| crystal | space group | system | functional | remark | result |
|---|---|---|---|---|---|
| cubic Y2O3 | Ia-3 | Al on Y's site next to Ca on Y's site, charge 0, spin 1/2, on the Y site with 6 O at a mean 2.28 Å and the Y site with 6 O at a mean 2.28 Å, about C1 symmetry, nucleus: O with 1 Al at 1.88 Å and 3 Y at 2.40 to 2.59 Å, 2.72 Å from the atom with the most spin | hybrid DFT (HSE06) | a lower, rearranged state exists | p contribution to the site's PAW-sphere spin magnetisation 0.086 electrons |
| amorphous oxide with a metal composition of In:Ga:Zn = 2:3:1 | - | In atom (bonded to 4 O and 1 H; to 5 O without the defect; 2.20 Å from the defect) at an O vacancy holding one H (charge -1; as H on metal; the missing O was bonded to 3 In and 1 Ga; nearest metals Ga at 2.0 Å, In at 2.3 Å, In at 2.3 Å, In at 2.4 Å and Ga at 2.8 Å) | DFT (r2SCAN) | such values missed their lab check, which had only other elements; a learned potential made the glass; it may ionize in a larger cell; metals trap two of the electrons, and in HSE06 such forms are almost never as stable as charge +1; includes a lasting rearrangement of the glass | ¹¹⁵In C_Q -94 MHz; ηQ 0.76 |
| aminated monoclinic HfO2(001), with 3.8 bridging NH2 and 3.8 bridging OH per nm² | - | surface Hf atom (bonded to 5 O and N, and to S of the adsorbate; 1.3 Å below the adsorbate-free surface's top heavy atom) beside intact adsorbed H2S, coverage 0.95 per nm² | r2SCAN+rVV10 | the surface is metastable, as it has a lower form | d_min(Hf–O) 1.99 Å; longest Hf-O bond distance 2.22 Å; bonded Hf–N distance 2.21 Å; hafnium–sulfur bond distance to the adsorbate 3.07 Å |
| a bilayer of WSiGeN4 (N-Si-N-W-N-Ge-N from the bottom) on WSiGeN4 (N-Ge-N-W-N-Si-N from the bottom) sliding from AbBcBbA BcCaCcB to AbBcBbA CaAbAaC stacking | - | sites lettered from the bottom, anions in capitals | r2SCAN+rVV10 | not checked against measurements | area-normalized sliding barrier 1.932 meV Å⁻²; ideal interlayer shear strength 574 MPa; second-order 2D elastic constant C11 of a single sheet 547.1 N/m; second-order 2D elastic constant C12 of a single sheet 160.5 N/m |
| N6 Ta5 | P63/mcm, No. 193 | gold on the tantalum site, most favorable crystallographically distinct site | DFT (r2SCAN) | - | net Bader charge of gold 0.45 e; Au site moment, m(Au) 0 μB; V_rel 6.5 Å^3; shortest Au-N interatomic distance 2.29 Å; shortest Au-Ta interatomic distance 2.82 Å |
| w-aluminum nitride | - | carbon–carbon complex (C_N–C_N), charge +3, spin 1/2, about Cs symmetry, nucleus: Al with 3 N at 1.85 Å and 1 C at 2.24 Å, 3.15 Å from the atom with the most spin, mean of 2 alike | hybrid DFT (HSE06) | the isotropic part lacks core polarization | a_iso(²⁷Al) 6.87 MHz; axial part b of the aluminum-27 hyperfine interaction (A∥ = A_iso + 2b) 2.77 MHz |
| Al3 N4 Y1 | Cm, No. 8 | strontium on the yttrium site, chemically ordered alloy | DD-RSH-CAM | this method missed its lab check | E(-1/0) - E_VBM 1.61 eV; E_CBM - E(-1/0) 2.65 eV |
| GeSe (amorphous) | - | reaction Ge-Se + HF → Ge-F + H-Se of one molecule with one Ge-Se bond, single typical site: bond length 2.4 Å, Ge under attack with 4 Se neighbors, departing Se with 2 Ge neighbors and a bond angle of 98° | r2SCAN+rVV10 | this method missed its lab check on reaction energies; a learned potential made the glass | overall reaction energy from the free gas molecule and guest-free glass to the product (negative if downhill) 0.68 eV |
| O interstitial near the HfO2/GaN(0001) interface | - | 0.3 Å into the GaN from interface 1, the Ga face, (0001), of GaN against HfO2, bonded to 1 Ga + 1 N at charge 0, bonded to 1 Ga + 2 Hf at charge -2 | hybrid DFT (HSE06) | one site in one model; shallow levels aren't counted; the defect moves or rebonds away from this site; its depth differs with its charge | preferred charge state in the p-type limit (Fermi level at the GaN VBM) 0.00 e; equilibrium charge state with EF at the conduction band edge of GaN -2 e |
| reaction CH3OH* → CH3* + OH* on Rh(211) precovered with 1.7 hfac per nm² | - | 1.78 nm² cell, hfac: hexafluoroacetylacetonate | RPBE//rev-vdW-DF2 | the layer has a lower arrangement that the search missed; the search may have missed a lower arrangement of the layer; any barrier to entering the layer is left out | apparent activation energy relative to the gas-phase reactant 1.09 eV |
| amorphous oxide with a metal composition of In:Ga:Zn = 10:1:1 | - | O atom (bonded to 2 In and 1 Zn; 3.71 Å from the defect) at an O vacancy (charge +2; the missing O was bonded to 4 In; nearest metals In at 2.0 Å, In at 2.2 Å, In at 2.3 Å, In at 2.3 Å and Ga at 3.4 Å) | DFT (r2SCAN) | such values missed their lab check; a learned potential made the glass | ¹⁷O QCC (C_Q) 6.03 MHz; ηQ 0.55 |
| silicon (100) surface in the 2×1 reconstruction with one chlorine atom bonded to each dimer atom | - | C atom (in C4H11O3P; bonded to 2 H and 2 C; C-C 1.52 to 1.53 Å) of reacted BuPO3H2 (bonded to the surface, from which Cl came loose), adsorption density 0.42 nm⁻² | r2SCAN ΔSCF on r2SCAN+rVV10 geometries | not checked against measurements; other products may be lower | core-level C 1s binding-energy shift (relative to C bonded to 2 H and 2 C in gaseous BuPO3H2, 1.52 and 1.52 Å from its heavy neighbours) -0.36 eV; initial-state part of the C 1s shift (relative to C bonded to 2 H and 2 C in gaseous BuPO3H2, 1.52 and 1.52 Å from its heavy neighbours) 0.72 eV; final-state (screening) part of the C 1s shift (relative to C bonded to 2 H and 2 C in gaseous BuPO3H2, 1.52 and 1.52 Å from its heavy neighbours) -1.08 eV |
| the gas-phase protolysis Ir(hfac)(CO)2 + HI → IrI(CO)2 + Hhfac | - | Hhfac: hexafluoroacetylacetone (enol), hfac: hexafluoroacetylacetonate | ωB97X-D3(BJ) | - | entropy of reaction at 298 K and 1 bar 60.4 J/(mol K); zero-point vibrational energy contribution to the heat of reaction 11.8 kJ mol⁻¹ |
| lanthanum interfacial diffusion at the coincidence-lattice interface of Rh(111) against Al-terminated Al2O3(0001) in its α phase | - | 3:1 supercell match, relative rotation 30°, with the strain (-2.2% and -2.2%) applied to Al2O3 | DFT (PBEsol) | the same calculation in r2SCAN missed its lab check; an idealized interface; the cell's two interfaces act on each other across the thin layer | diffusion activation energy along [-101], including any defect formation 2.67 eV; diffusion activation energy along [1-21], including any defect formation 2.67 eV; activation energy in the easiest direction minus the bulk value -0.39 eV; activation energy of the triple product sδD_gb minus that of bulk diffusion (easiest direction) -3.38 eV |
| zinc-blende gallium(III) arsenide | - | vacancy–silicon complex (Va_Ga–Si_Ga), charge 0, spin 1, about C1 symmetry, nucleus: Ga with 4 As at 2.45 to 2.52 Å, 5.95 Å from the atom with the most spin | PBEsol on HSE06 geometries | the ground state is unsure | atomic spin population (Voronoi partitioning) 0.019 electrons |
| Al1 Ga3 P4 | P-43m, No. 215 | iron on the gallium site, chemically ordered alloy | hybrid DFT (HSE06) | this method missed its lab check on levels | ZPL of the conduction-band-to-defect transition (initial charge state 0) 1.52 eV; dFC (electron capture, initial charge state 0) 0.12 eV; free-to-bound emission peak (radiative electron capture, initial q = 0) 1.41 eV; luminescence band width at room temperature for capture of an electron by the defect with charge 0 0.18 eV |
| ZrSi2 (zirconium disilicide) | Cmcm, No. 63 | C49 phase (c < a < b setting), uniaxial tension along [100], lateral stresses relaxed | RPBE | the same calculation in r2SCAN missed its lab check; in r2SCAN an instability sets in before the peak | ideal tensile strength (first maximum of the true stress) 22.0 GPa |
| amorphous oxide with a metal composition of In:Ga:Zn = 3:2:1 | - | Ga atom (bonded to 4 O; 3.19 Å from the defect) at an O vacancy (charge +2; the missing O was bonded to 1 In and 2 Ga; nearest metals In at 2.2 Å, Ga at 2.4 Å, Ga at 3.2 Å, In at 3.7 Å and Ga at 3.8 Å) | DFT (r2SCAN) | not checked against measurements; a learned potential made the glass; without the cell's charged background, about 0.2 eV higher per unit of positive charge; with the core hole its sign may differ | initial-state Ga 1s core-level binding energy shift relative to the Ga average in the defect-free film -0.39 eV; Ga 1s binding energy shift in the initial-state approximation, relative to the same atom without the defect 0.00 eV |
| Si2H6* scission to SiH3SiH2* + H* on Si-terminated CoSi2 (111) precovered by 2.7 C5H5 (Cp) nm⁻² | - | periodic surface cell of 1.49 square nanometres | RPBE//rev-vdW-DF2 | not checked against measurements; the layer rearranges into a higher form than its reference, and a lower one may exist; the search may have missed a lower arrangement of the layer | reaction energy E_rxn, non-interacting separate adsorbates -0.40 eV |
| rutile stannic oxide | P42/mnm, No. 136 | zinc–zinc complex (Zn_Sn–Zn_Sn), charge -3, spin 1/2, about Cs symmetry, nucleus: O with 1 Sn at 2.10 Å and 2 Zn at 2.15 to 2.21 Å, with the most spin | r2SCAN on HSE06 geometries | - | ¹⁷O quadrupolar coupling constant CQ -13.0 MHz; atomic spin population (Voronoi partitioning) 0.884 electrons |
| As substituting for one Al atom at a depth of 5.7 Å in Al-terminated NiAl(100) | - | - | RPBE on rescaled rev-vdW-DF2 geometries | the same calculation in rev-vdW-DF2 missed its lab check on pure metals; the clean slab may be magnetic; run without spin, though it may be magnetic | substitution energy E_sub with AsH3 gas minus 3/2 H2 as the As reservoir and solid Al as the Al reservoir 1.37 eV |
| 5-coordinated surface site of FeF3 (01-12) | - | reaction Fe* + 3 F* + 2 Sn(acac)2(g) → Fe vacancy + FeF(acac)2(g) + 2 SnF(acac)(g) at a top Fe atom (originally bonded to 5 F), in-plane supercell area: 1.33 nm2 | ωB97M-V//r2SCAN+rVV10 | r2SCAN+rVV10 missed its lab check on which materials etch | energy of the overall reaction per atom removed 3.31 eV |
| gaseous RuMeF | - | name: fluoro(methyl)ruthenium | binary-encounter-Bethe (BEB) theory on G0W0 levels//ωB97X-D3(BJ) | not checked against measurements | total ionization cross section at an incident electron energy of 70 eV 10.2 Å²; total ionization cross section at an incident electron energy of 100 eV 10.2 Å²; total ionization cross section at an incident electron energy of 200 eV 8.45 Å²; total ionization cross section at an incident electron energy of 500 eV 5.18 Å²; total ionization cross section at an incident electron energy of 1000 eV 3.20 Å² |
| layered hexagonal (held flat) AlN with Zn on 16.7% of the cation sites and Ti on 16.7% of the cation sites | - | clamped to the wurtzite phase's (0001) plane at -2% biaxial strain, one quasi-random Al32Zn8Ti8N48 cell | r2SCAN+rVV10 | - | effective coordination of N atoms 3.3; average first-shell bond length of N 1.811 Å |
| α-gallium(III) nitride | - | ruthenium on the gallium site, charge +2, spin 1/2, about Cs symmetry, nucleus: Ru with 4 N at 1.88 to 1.93 Å, part of the defect and with the most spin | hybrid DFT (HSE06) | - | atomic spin population (Voronoi partitioning) 0.651 electrons; s-orbital spin population in the atom's PAW sphere 0.003 electrons; p contribution to the site's PAW-sphere spin magnetisation -0.005 electrons; d-orbital spin population in the atom's PAW sphere 0.639 electrons; f-electron spin density integrated over the atomic PAW sphere -0.001 electrons |
| β-Si3N4(0001) with 6.0 NH2 and 6.0 NH per nm² | - | etch step (*N)SiF3 + HCl(g) + H2O(g) → *NH + H2O(g) + SiClF3(g) (HCl breaking the last Si-N back bond, with H2O as the proton's relay; once the site has reacted with 2 HF; the site also has a dative bond), 1.50 nm² cell | rev-vdW-DF2//r2SCAN+rVV10 | not checked against measurements; other bonds change too; the reference surface relaxed to a lower form | energy of reaction between the separated reactants and the separated products -0.07 eV |
| the reaction MoH2* + H* → MoH* + H2* on Mo/Si-terminated tetragonal MoSi2(110) | - | - | rev-vdW-DF2 | the saddle has no imaginary mode on a rigid slab | breaking Mo-H bond distance at the TS 2.30 Å; forming H–H bond length in the transition state 1.02 Å; Bader charge on the adsorbate in the transition state (net) -0.58 e; zero-point energy correction to the forward activation energy -0.02 eV |
| transition state of the gas-phase silylation Rh(EtCp)(cod) + SiH4 → Rh(SiH3)(cod) + EtCpH | - | singlet path, step 2 of 2; EtCpH: 1-ethylcyclopentadiene, cod: 1,5-cyclooctadiene | ωB97X-D3(BJ) | - | H-C bond distance (bond that forms during the reaction) 1.64 Å; Mayer bond order of the H–C bond formed in the reaction 0.34 |
| pristine (111) facet of Al | - | ordered monolayer of C6H6O (R-OH → RO* + ½ H2, R = phenyl), 4.84 molecules per square nanometre, with 2 in the computational cell | rev-vdW-DF2 | not checked against measurements; a thicker slab binds a little more weakly | monolayer formation energy per molecule from the uncoated substrate and the vapor (negative values favorable) -1.44 eV; ΔE_rxn per unit area (vs uncoated surface + gas, negative if exothermic) -7.0 eV/nm² |
| N vacancy with added H near the Al2O3/GaN(0001) interface | - | 6.2 Å inside GaN from interface 2, Al2O3/GaN on the (000-1) N face | hybrid DFT (HSE06) | one site in one model; not checked against measurements | E_bind(H) w.r.t. H_i 5.1 Å into GaN, positive if bound, EF at CBM(GaN) 1.63 eV |
| β-Ga2O3 | C2/m | Mg on Ga's site next to a vacancy of Ga, on the Ga site with 4 O neighbours at a mean 1.84 Å and the Ga site with 4 O neighbours at a mean 1.84 Å, net spin 2 μB at charge +2 and 1 μB at charge +1 | DFT (r2SCAN) | the same atoms are lower as another defect; one charge would lose its carrier to a band; the host also self-traps holes; such energies were too low in their lab check | vertical photoionisation energy for hole release from charge state +2 0.96 eV |
| C | Fd-3m | Pd on C's site, charge -2, spin 1, about C3v symmetry, nucleus: C with 4 C at 1.52 to 1.55 Å, 4.0 Å from the atom with the most spin, mean of 3 alike | r2SCAN on HSE06 geometries | - | atomic spin population (Voronoi partitioning) 0.017 electrons |